First-principles data

Formula & Space group & System & Method & RPBE energy relative to the mixture of competing phases [meV per atom] \\
\hline
Mg$_2$Sc & P-3m1, #164 & compare: mixture & RPBE against the same mixture & 32 \\